{"compound": "conversion of the ring species cyclo[C(CH₂O)CHCHCHCH]* to cyclo[C(CH₂)CHCHCHCH]* with release of O* onto Rh(100)", "method": "harmonic transition-state theory on r2SCAN+rVV10//rev-vdW-DF2", "remark": "the same calculation in rev-vdW-DF2 missed its lab check on barriers", "log10(kf/s⁻¹) at 200 °C": 2.6, "log10(kf/s⁻¹) at 300 °C": 4.6, "log10(kf/s⁻¹) at 400 °C": 6.0, "log10 of the site-normalized backward rate constant in s⁻¹ at unit coverages, 300 °C": -0.1}